Simulation summary

Task: estimate the transition-state theory on rev-vdW-DF2//r2SCAN+rVV10 (no better than guessing on published processes) result for the initial uptake of MoO2Cl2 with no inhibitor on Si(100)-(2×1):H with one H per dimer atom versus amorphous HfO2 with 6.7 OH nm⁻² (under 10 Pa of precursor) (remark: this method missed its lab check on sticking probabilities; first steps on ideal surfaces, not a film's selectivity; one patch of a glass that a learned potential made; the limits are for a further step that takes 1 s or no time; this approach missed its lab check on selectivity; uptake on H-terminated Si may be too low).
Answer: lower limit of log10 of the uptake rate on H-terminated Si over that on HfO2 (250 °C) -11.4, lower limit of log10 of the uptake rate on H-terminated Si over that on HfO2 (400 °C) -9.6, lower limit of log10 of the uptake rate on H-terminated Si over that on HfO2 (550 °C) -8.1, upper limit of log10 of the uptake rate on H-terminated Si over that on HfO2 (250 °C) -7.9, upper limit of log10 of the uptake rate on H-terminated Si over that on HfO2 (400 °C) -7.1 and upper limit of log10 of the uptake rate on H-terminated Si over that on HfO2 (550 °C) -6.2